DFT results

With r²SCAN, we obtain for yttrium oxyselenide (space group P63/mmc, No. 194) an E_f of -3.42 eV per atom.
Calculations on AuPt4Fe5 (space group P4/mmm, No. 123) with r²SCAN yield an E_f of -0.25 eV per atom.
Calculations on VNb3Ra4O12 (space group Im-3m, No. 229) with r2SCAN+U yield an E_f of -3.09 eV per atom.
Calculations on Dy3Co2Ge4 (space group C2/m) with r²SCAN yield an E_f of -0.74 eV per atom.
With r²SCAN, we obtain for ThB4O8 (space group C2/c) an E_f of -2.95 eV per atom.
Calculations on AgCu2SiS4 (space group I-42m) with r²SCAN yield an E_f of -0.48 eV per atom.
Calculations on FeRaO3 (space group R3m, No. 160) with r2SCAN+U yield an E_f of -2.13 eV per atom.
With r2SCAN+rVV10, we obtain for TiPrCsSe4 (space group P21/m, No. 11) an E_f of -1.72 eV per atom.
With r2SCAN+U, we obtain for Cr3LiCs2F12 (space group R-3m, No. 166) an E_f of -3.13 eV per atom.
With r2SCAN+rVV10, we obtain for Bi3DyCa3 (space group Cc, No. 9) an E_f of -1.10 eV per atom.
Calculations on KTaP2O8 (space group P-3, No. 147) with r²SCAN yield an E_f of -2.66 eV per atom.
Calculations on C11H10CrO3 (space group P21/m) with r2SCAN+rVV10 yield an E_f of -0.27 eV per atom.
Calculations on C16H48Si8 (space group P-1, No. 2) with r2SCAN+rVV10 yield an E_f of -0.19 eV per atom.
With r²SCAN, we obtain for Ga6Zn2Ba (space group P4/mmm, No. 123) an E_f of -0.19 eV per atom.
Calculations on PtNi7As2 (space group I4/mmm, No. 139) with r²SCAN yield an E_f of -0.12 eV per atom.
With r2SCAN+rVV10, we obtain for Tm6FeSb2 (space group P-62m) an E_f of -0.65 eV per atom.